Calculated properties

Co at the Σ9 (221)[1-10] symmetric tilt grain boundary in fcc Rh, substituting for Rh, 4.62 solute atoms per nm² by DFT (LDA) => moment on the Co solute atom 1.39 μ_B
cobalt substituted for silicon at the (011) twin boundary in MnP-structured NiSi, solute coverage of 1.51 nm⁻² by DFT-PBEsol (remark: the solute's site lies off the boundary plane) => moment on the Co solute atom 1.59 μ_B